Calculated properties

compound & space group & case & theory & remark & result \\
\hline
Ba$_2$MgAs$_2$ & #36 & (100) surface, 6.8 Å thick & HSE12s & - & calculated band gap 0.45 eV \\
Y3BiO3 & P-1 & S substituting for O (site 3 of 3), 1 in 12 & HSE06 hybrid DFT & doubtful: it includes the strain energy of another functional's geometry & substitution energy 2.75 eV \\
YZrSb & #139 & neutral zirconium vacancy defect, vs. pure elements, 30 atoms/cell & HSE06 hybrid DFT & doubtful: it includes the strain energy of another functional's geometry & defect formation energy 1.32 eV \\
Co$_5$Pt$_2$Ni & #160 & copper substituting for cobalt (site 3 of 5), doped with 20% copper & r2SCAN meta-GGA & - & density of states within about 0.4 eV of the Fermi level 0.888 states/eV per atom; spin polarisation near the Fermi level -63.56 %; net spin moment of the cell 8.848 μB; largest spin moment on one atom 2.088 μB \\
LaRuIrGa$_2$ & #119 & (100) surface, 6.5 Å thick & GGA-PBEsol & - & surface energy 1.83 J/m² \\
ordered TiSi$_{0.75}$Ge$_{0.25}$ & #10 & neutral antisite titanium on the silicon sublattice (site 3 of 3), periodic cell with 32 atoms & HSE06 hybrid DFT & - & density of states within about 0.4 eV of the Fermi level 0.423 states/eV per atom \\
Ti$_2$WC$_2$ & #160 & molybdenum substituting for tungsten, doped with 25% molybdenum & MS-PBEl & - & density of states within about 0.4 eV of the Fermi level 0.325 states/eV per atom \\
Fe$_3$Al$_2$ & #43 & (010) surface, 6.1 Å thick & HSE06 hybrid DFT & - & calculated band gap 0.00 eV \\
Ti$_3$W$_4$ & #42 & (010) surface, 11.3 Å thick & GGA-PBEsol & - & calculated band gap 0.00 eV \\
Ba$_2$SrBi$_2$ & #164 & - & HSE06 hybrid DFT & - & calculated band gap 0.58 eV \\
Sc4AuGa3 & P4/mmm & neutral Sc-on-Ga antisite (site 1 of 2), 32-atom cell & r2SCAN meta-GGA & - & density of states within about 0.4 eV of the Fermi level 0.727 states/eV per atom \\
TlCdAsBr$_6$ & #149 & - & r2SCAN meta-GGA & - & calculated smallest direct gap 2.973 eV \\